{"compound": "CdF6GaIn", "space_group": "P312", "system": "fluorine-site oxygen (O_{F}), sublattice concentration 1/18", "method": "PBEsol", "remark": "doubtful: the result may have an error that comes from the set-up or the analysis", "maximum atom-resolved spin moment [μ_B]": 0.166}
{"compound": "Cu3Nb2O8(001) surface", "space_group": "P-1", "system": "5.8 Å thick film", "method": "r²SCAN", "remark": "not the ground state", "maximum atom-resolved spin moment [μ_B]": 0.669}
{"compound": "HNiOCl", "space_group": "R3m", "system": "(010) surface, 6.5 Å film", "method": "HSE06", "remark": "doubtful: the result may have an error that comes from the set-up or the analysis", "maximum atom-resolved spin moment [μ_B]": 1.709}
{"compound": "Co3Fe3Pt", "space_group": "I4mm", "method": "PBEsol", "remark": "doubtful: the cells may differ in a second way, such as a distortion that only some of them made, so their differences needn't come from the stated change", "maximum atom-resolved spin moment [μ_B]": 2.799}
{"compound": "Al2EuGe2(11-20) surface", "space_group": "P-3m1", "system": "4.2 Å thick film", "method": "HSE12", "maximum atom-resolved spin moment [μ_B]": 6.972}
{"compound": "MnS", "space_group": "I-4m2", "method": "v2-sregTM", "maximum atom-resolved spin moment [μ_B]": 4.158, "lab value": "MnS (α, Fm-3m): ordered moment = 5 μB (for Mn, low temperature, neutron diffraction)"}
{"compound": "α-cristobalite GeO2", "space_group": "P4_12_12", "system": "neutral germanium vacancy (V_{Ge}), 24-atom supercell", "method": "r²SCAN", "remark": "doubtful", "maximum atom-resolved spin moment [μ_B]": 0.857}
{"compound": "Au8Cu2Mn(001) surface", "space_group": "C2/m", "system": "12.1 Å thick film", "method": "r²SCAN", "remark": "doubtful: the result may have an error that comes from the set-up or the analysis", "maximum atom-resolved spin moment [μ_B]": 4.367}